coherent rutile TiO2/ZrO2 multilayer with periodic (110) stacking, P-1, 2:2 cation planes per period, zero-stress geometry, ideal rutile frame with a ≤ b, monodomain, fixed strain, 0 K; r²SCAN+rVV10 with PBEsol's Born charges and ε∞ (remark: this method missed its lab check; undoped rutile TiO2 comes out much too soft); mean static dielectric constant ε0 51.0; static dielectric constant along the stacking direction 51.2; zero-frequency relative permittivity along a 37.2; static relative permittivity along the b axis 39.6; static dielectric tensor component εcc 76.2
CCHCHCO_ads on nickel (111); rev-vdW-DF2; d_min(C–Ni), adsorbate C to surface Ni 1.84 Å; d_min(O–Ni), adsorbate O to surface Ni 1.95 Å; largest C-C bond length inside the adsorbate 1.45 Å; longest carbon-hydrogen bond length in the adsorbate 1.10 Å; intramolecular C–O bond length of the adsorbed species 1.29 Å
wurtzite AlN (P63mc), oxygen-for-nitrogen substitution (O_N), charge -1, atom: N with 4 Al at 1.83 to 1.91 Å, 4.2 Å from the defect; HSE06 ΔSCF on r²SCAN geometries (remark: such values missed their lab check); N 1s core-level shift relative to the perfect crystal -1.01 eV
the gas-phase ligand exchange MoOF4 + SiH(CH3)3 → MoH(O)F3 + SiF(CH3)3; ωB97M-V//ωB97X-D3(BJ); transmission coefficient κ (Eckart tunneling, highest TS, 100 °C) 1; transmission coefficient κ (Eckart tunneling, highest TS, 200 °C) 1; transmission coefficient κ (Eckart tunneling, highest TS, 300 °C) 1; transmission coefficient κ (Eckart tunneling, highest TS, 400 °C) 1
amorphous oxide with a metal composition of In:Ga:Zn = 2:1:2, O atom (bonded to 1 In and 2 Zn; 3.26 Å from the defect) at an O vacancy holding two H (charge +2; as one H on metal and a hydroxyl; the missing O was bonded to 1 In, 1 Ga and 2 Zn; nearest metals Zn at 1.8 Å, Zn at 2.0 Å, Ga at 2.2 Å, In at 2.9 Å and Zn at 3.3 Å); r2SCAN (remark: not checked against measurements; a learned potential made the glass; without the cell's charged background, about 0.2 eV higher per unit of positive charge; with the core hole its sign may differ); O 1s binding energy shift in the initial-state approximation, relative to the O mean in the pristine film 0.03 eV; O 1s BE shift (initial state only, same atom, defective minus pristine) 0.16 eV
amorphous form of InGaZnO4, Zn atom (bonded to 4 O; 2.45 Å from the defect) at interstitial H (charge +1; as a hydroxyl; nearest metals Zn at 2.5 Å, Zn at 2.5 Å, In at 2.6 Å, Zn at 2.7 Å and Ga at 3.1 Å); r2SCAN (remark: such values missed their lab check; a learned potential made the glass; includes a lasting rearrangement of the glass; the sign means little, as η is near 1); ⁶⁷Zn quadrupole coupling constant (C_Q) 29.7 MHz; quadrupolar asymmetry parameter ηQ 0.94
saddle-point configuration for an inward N hop at the (Al,Sc)-terminated Al3Sc(111) surface, end states: most stable surface site and most stable subsurface site down to 2.15 Å, moving atom: the most weakly adsorbed of 4 N per cell (4.6 nm⁻²), others remain adsorbed; rev-vdW-DF2; z(N) − z(top atoms of clean surface) -1.15 Å; shortest N–Al distance 1.87 Å; shortest N–Sc distance 2.07 Å; d(N–N) to the nearest other atom of the adlayer 2.94 Å; N Bader charge -2.13 e
diamond-cubic Ge, substitutional oxygen (O_Ge), off-site O (O_i-vacancy-like), q = -1, total spin moment 1 μB, carrier scattering not included; PBEsol (partly with r²SCAN force constants) + T-matrix and Boltzmann transport (remark: the same calculation in r2SCAN missed its lab check on dopants that give free carriers; leaves out scattering by the defect's spin or reorientation; from a small supercell, whose images affect the defect strongly; the host's gap nearly or wholly closes in this functional; rough, as an atom is too loosely held to be harmonic; the force constants are rough; sensitive to a small gap between the defect's levels); lattice thermal conductivity κL (300 K, 1e17 defects/cm³) 49.6 W m-1 K-1; phonon heat conductivity for 1 × 10¹⁸ defects per cubic centimetre at 300 K 47.5 W m-1 K-1; lattice thermal conductivity κl (300 K, 1e19 defects/cm³) 36.7 W m-1 K-1; 300 K lattice thermal conductivity at a defect density of 1E20 cm-3 17.6 W m-1 K-1
reaction MoH2Cp2* + O* → MoH2(cyclo[CCHCHCHCH])(Cp)* + OH* on Mo(110); rev-vdW-DF2 (remark: this method puts whole depositions too far uphill); ΔrE for separately adsorbed species -1.26 eV
low quartz (SiO2), phosphorus-for-oxygen substitution (P_O), total spin moment of 2 μB in the +1 charge state and 1 μB in the 0 charge state; HSE06 (remark: the spin is unsure); ΔQ in the one-dimensional configuration coordinate diagram (+1/0) 2.85 amu^½ Å; largest single-atom relaxation between charge states +1 and 0 0.24 Å
β-Si3N4, iron at an interstitial site (Fe_i), charge +2, spin 2, about Ci symmetry, nucleus: Fe with 6 N at 2.38 Å, part of the defect and with the most spin; DD-PBE0 on HSE06 geometries; ∫(ρ↑ − ρ↓) dV over the atom's Voronoi cell 3.733 electrons
non-crystalline Al2O3 with 7.2 surface OH groups per square nanometer, reaction AlMe3 → AlMe2* + Me* (AlMe3 = trimethylaluminium) at a full inhibitor layer of bis(dimethylamino)dimethylsilane (bound by SiMe2(NMe2)2 + H* → SiC4H12N* + C2H7N; 1.8 per nm²), 1.11 nm² slab cell, gas phase at 10 Pa; transition-state theory on HSE06-D3(BJ)//r²SCAN+rVV10 (remark: not checked against measurements; from a constrained structure, not a true saddle; one patch of a glass that a learned potential made; the product can fall back, so it assumes a further step that takes 1 s; the slab has a lower form; the true top may be higher; with estimated vibrations); log10 of net reaction events per site per second at 150 °C, disregarding competing reactions -11.9; log10 of net reaction events per site per second at 250 °C, disregarding competing reactions -9.7; log10 of net reaction events per site per second at 350 °C, disregarding competing reactions -10.1
amorphous oxide with a metal composition of In:Ga:Zn = 1:1:2, Ga atom (bonded to 5 O; 3.56 Å from the defect) at interstitial H (charge -1; as H on metal; nearest metals Ga at 1.6 Å, Zn at 2.1 Å, Zn at 3.0 Å, In at 3.2 Å and Zn at 3.3 Å); r2SCAN (remark: such values missed their lab check; a learned potential made the glass; usually not the lowest form at this charge; includes a lasting rearrangement of the glass); ⁷¹Ga quadrupolar coupling constant C_Q 17.3 MHz; quadrupolar asymmetry parameter ηQ 0.21
clean Co(0001), F atom (bonded to 3 Co of the surface; one of 3 alike) of reacted ClF3 (split into Cl (on Co) and 3 × F (on Co)), θ = 1.19 nm⁻²; RPBE ΔSCF on r²SCAN+rVV10 geometries (remark: not checked against measurements; other products may be lower); F 1s binding energy shift relative to the average over inequivalent F atoms bonded to Cl in gas-phase ClF3, with the adsorbate-free surface's work function added -4.48 eV
stepped (000-1) surface of 4H-SiC (bilayer step height), all other surface sites capped by H, reaction CH3* + H* → CH4(g) (recombinative desorption) at two neighbouring atoms of a step's edge (Si-CH3 and Si-H), 2.62 nm² simulation cell; rev-vdW-DF2//r²SCAN+rVV10 (remark: r2SCAN+rVV10 missed its lab check on barriers; a spin crossing wasn't calculated; a state with two lone dangling bonds may have a lower, spin-polarized form); activation barrier 3.27 eV
gaseous InMe(OH)2, name: dihydroxo(methyl)indium; r²SCAN-D4//ωB97X-D3(BJ) (remark: not checked against measurements; an electronic state is unsure); ionisation energy (vertical) 9.98 eV
Nb6Zn7 (R-3m), r2SCAN structure; HSE06; Sharvin conductance per unit area through the (0001) plane 0.260 ×10¹⁵ S/m²; Sharvin conductance per unit area through the (10-10) plane 0.188 ×10¹⁵ S/m²; Sharvin conductance per unit area through the (11-20) plane 0.186 ×10¹⁵ S/m²; Sharvin conductance per unit area through the (10-11) plane 0.193 ×10¹⁵ S/m²
calcium and vanadium co-doped AlN, rocksalt phase, at 33.3% and 16.7% of the cation sites, respectively, fully relaxed, single Al24Ca16V8N48 SQS; HSE06 on r²SCAN+rVV10 geometries (remark: not checked against measurements); ΔEv relative to wurtzite (anion alignment) -0.49 eV; conduction-band offset relative to the wurtzite phase, aligned at the anions 0.08 eV
gaseous IrClBr⁺, quintet, cation of: bromochloroiridium; B2GP-PLYP-D3(BJ)//ωB97X-D3(BJ) (remark: a ground state's spin is unsure); E(triplet) − E(quintet) 0.13 eV
gaseous SiH3(hmds), name: (bis(trimethylsilyl)amino)silane; ωB97M-V//ωB97X-D3(BJ); proportion of N 2p character in the vertically ionised molecular orbital 59 %; proportion of C 2p character in the vertically ionised molecular orbital 23 %; proportion of H 1s character in the vertically ionised molecular orbital 11 %; RMS radius of the orbital vacated by vertical ionization 2.1 Å
elementary step CH3NH* + * → CH2NH* + H* on Ru(10-11); rev-vdW-DF2; C-H bond length in the transition state (breaking bond) 1.44 Å; magnitude of the TS imaginary frequency with the slab atoms held fixed 910 cm⁻¹; net QTAIM charge on the adsorbate in the transition state -0.39 e; zero-point energy correction to the forward activation energy -0.16 eV
GaMe3 adsorbed on hydroxylated monoclinic ZrO2(-111), with 4.5 bridging OH per nm², non-dissociative adsorption, θ = 0.75 nm⁻²; r²SCAN+rVV10 (remark: a bond of the surface opens); energy cost of deforming the surface to its adsorbed geometry 0.39 eV; deformation energy of the adsorbate 0.32 eV; interaction energy between the distorted adsorbate and distorted surface -2.08 eV; nonlocal correlation contribution to the adsorption energy (dispersion) -0.38 eV
CoSi (P213), randomly placed interstitial N atoms, 3.1 per 100 lattice sites; PBEsol; density of states at the Fermi level 0.23 states/(eV atom)
gaseous GaI2; PBE0-D3(BJ); dipole moment μ 1.19 D; ε_HOMO -6.55 eV; calculated ΔE_HOMO-LUMO 2.44 eV; zero-point vibrational energy (ZPVE) 2.9 kJ/mol; S° at T = 298 K 339 J/(mol K); strongest infrared absorption peak, harmonic wavenumber 253 cm⁻¹
H/Si(001)-(2×1), H-covered everywhere but the reaction site, reaction GeCl4(g) → GeCl3* + Cl* (dissociative adsorption; GeCl3 goes to the Ge atom and Cl to the Si atom) at the two atoms of one dimer (bare Si and bare Ge), 2.36 nm² simulation cell; transition-state theory on rev-vdW-DF2//r²SCAN+rVV10 (remark: r2SCAN+rVV10 missed its lab check on barriers); common logarithm of the barrier-crossing frequency per free site, in s⁻¹, from the gas at 1 Torr and 400 °C 3.7; common logarithm of the barrier-crossing frequency per free site, in s⁻¹, from the gas at 1 Torr and 600 °C 3.3; common logarithm of the barrier-crossing frequency per free site, in s⁻¹, from the gas at 1 Torr and 800 °C 3.1; common logarithm of the barrier-crossing frequency per free site, in s⁻¹, from the gas at 1 Torr and 1000 °C 3.0; log10 k (s⁻¹) for barrier crossing from the adsorbed state, 400 °C 11.8; log10 k (s⁻¹) for barrier crossing from the adsorbed state, 600 °C 11.9
F at the Mo(110)/TiN(111) coincidence interface with N-terminated TiN, most open Mo site, solute density 1/0.98 nm⁻², coincidence cell 14:13, twist 0.8°, ε(TiN) = 0.2%, -2.7%; r2SCAN (remark: not checked against measurements; an idealized interface, with no sites tried inside the TiN); ΔE_seg (bulk Mo substitutional reference, negative = exothermic segregation) -0.71 eV
Ca-doped polar orthorhombic (Pca2_1) ZrO2 with Ca on 3.12% of cation sites, compensating vacancies on 1.56% and uncompensated vacancies on 3.12% of the O sites, zero external stress, one Zr31CaO61 SQS supercell, one domain, index 1 for the long axis and 3 for the polar axis, pointing along P relative to fluorite; r²SCAN+rVV10 (remark: not checked against measurements); elastic stiffness C11 349 GPa; elastic stiffness C22 360 GPa; elastic stiffness C33 349 GPa; elastic stiffness C23 122 GPa; elastic stiffness C13 114 GPa; elastic stiffness C12 143 GPa
the gas-phase dissociation RuOBr4 → RuOBr3 + Br; ωB97M-V//ωB97X-D3(BJ) (remark: not checked against measurements); BDE(0 K) 0.91 eV
H-terminated Si(100)-(2×1) with one H per dimer atom, reaction Si-H* + AlMe2Cl → Si-AlMeCl* + CH4 (ligand exchange on a hydrogen-ended surface), computational cell spanning 1.18 nm^2; transition-state theory on HSE06-D3(BJ)//r²SCAN+rVV10 with a ωB97M-V cluster correction (remark: not checked against measurements); log10 k for the surface reaction of the adsorbed reactant (k in s⁻¹, 300 °C) -0.9; log10 k for the surface reaction of the adsorbed reactant (k in s⁻¹, 400 °C) 1.0
the aqueous cleavage of the Si-Si bond of SiH2(OH)-SiH2SiH3 (a cluster model of silicon) by HF2⁻, 3 further explicit waters, etchant at 1 mol/L, associative path; DLPNO-CCSD(T)/CBS//B3LYP-D4 plus ωB97M-V/SMD solvation (remark: this method missed its lab check); product-complex free energy at 25 °C, referenced to the free reactants -100.4 kJ/mol
wurtzite GaN (P63mc), silicon-for-nitrogen substitution (Si_N), total spin moment of 0 μB in the +3 charge state and 1 μB in the +2 charge state; HSE06 + one-dimensional multiphonon theory (remark: it has rearranged away from the named sites; one charge is never the lowest (negative U); the same atoms are lower as another defect; the repulsion is overstated; such values missed their lab check badly, and real capture can be far faster); hole trapping cross-section at 300 K, direct multiphonon mechanism, trap charge +2 before capture 7.7e-23 cm²; hole trapping cross-section at 450 K, direct multiphonon mechanism, trap charge +2 before capture 1.1e-21 cm²; direct multiphonon hole capture coefficient at 300 K for the defect in charge state +2 7.7e-16 cm³/s; local Arrhenius activation energy of the cross-section for capturing a hole at charge +2, near 300 K 0.17 eV
Al-terminated θ-CuAl2(001) under a thin melt-quenched SiO2 layer, layer of 40 atoms per nm², mean of 2 samples, 144 Å² surface cell; PBEsol + Boltzmann transport (remark: the same calculation in r2SCAN missed its lab check on pure metals; a learned potential made the layer); diffuse scattering fraction 1 - p (0 for specular scattering) 0.774; (ρ_film − ρ0)·t/2 for a thick film with two identical surfaces 14.69 μΩ cm nm